Computed values

As3In5NSb (R3m), (11-20) face, 8.4 Å slab by HSE => ionization potential 5.27 eV